Simulation summary

We ran LDA on C-alloyed BaZrO₃ perovskite with 1 C on the Zr sublattice per 8 formula units (stress-free, space group Cm, pseudocubic axes a ≤ b ≤ c) (remark: not checked against measurements; includes local shifts around the defects) and found that its mean polar displacement of Zr along a is 0.062 Å, its mean polar displacement of Zr along b is 0.041 Å and its mean polar displacement of Zr along c is 0.041 Å.
We ran LDA on the 8-formula-unit BaZrO₃ perovskite supercell with 1 Ga substituted for Zr and 1 F for O (lowest-energy configuration found, zero stress, space group P1, pseudocubic axes with a ≤ b ≤ c) (remark: not checked against measurements; functionals disagree on whether it's polar; its symmetry isn't settled; includes local shifts around the defects) and found that its mean polar displacement of Zr along a is 0.001 Å, its mean polar displacement of Zr along b is 0.000 Å and its mean polar displacement of Zr along c is 0.026 Å.
We ran LDA on Mg-alloyed SrZrO₃ perovskite with 1 Mg on the Sr sublattice per 8 formula units (σ = 0, SG Pm, apc ≤ bpc ≤ cpc) (remark: not checked against measurements; includes local shifts around the defects) and found that its mean polar displacement of Zr along a is 0.030 Å, its mean polar displacement of Zr along b is 0.000 Å, its mean polar displacement of Zr along c is 0.065 Å and its ionic polarization from formal charges is 15.9 μC/cm².
When the 8-formula-unit SrZrO₃ perovskite supercell with 1 Ga substituted for Zr and 1 F for O (lowest-energy configuration found, zero stress, space group P1, pseudocubic axes with a ≤ b ≤ c) is calculated with PBEsol (remark: not checked against measurements; includes local shifts around the defects), the mean polar displacement of Zr along a is 0.001 Å, the mean polar displacement of Zr along b is 0.006 Å and the mean polar displacement of Zr along c is 0.023 Å.
When perovskite-phase BaZrO₃ with 1 magnesium substituted for zirconium and 1 oxygen vacancy for every 8 formula units (zero-stress geometry in P4mm, lowest-energy atomic arrangement found, axes chosen so that apc ≤ bpc ≤ cpc) is calculated with r2SCAN+rVV10 (remark: not checked against measurements; functionals disagree on whether it's polar; its symmetry isn't settled; includes local shifts around the defects), the mean polar displacement of Zr along a is 0.000 Å, the mean polar displacement of Zr along b is 0.000 Å, the mean polar displacement of Zr along c is 0.044 Å and the ionic polarization from formal charges is 4.4 μC/cm².
We ran LDA on perovskite-phase BaZrO₃ with 1 tungsten substituted for zirconium and 1 barium vacancy for every 8 formula units (zero-stress geometry in R3m, lowest-energy atomic arrangement found, axes chosen so that apc ≤ bpc ≤ cpc) (remark: not checked against measurements; includes local shifts around the defects) and found that its mean polar displacement of Zr along a is 0.039 Å, its mean polar displacement of Zr along b is 0.039 Å, its mean polar displacement of Zr along c is 0.039 Å and its ionic polarization from formal charges is 10.0 μC/cm².
When Si-alloyed BaZrO₃ perovskite with 1 Si on the Zr sublattice per 8 formula units (stress-free, space group Cm, pseudocubic axes a ≤ b ≤ c) is calculated with r2SCAN+rVV10 (remark: not checked against measurements; functionals disagree on how polar it is; its symmetry isn't settled; includes local shifts around the defects), the mean polar displacement of Zr along a is 0.024 Å, the mean polar displacement of Zr along b is 0.024 Å and the mean polar displacement of Zr along c is 0.024 Å.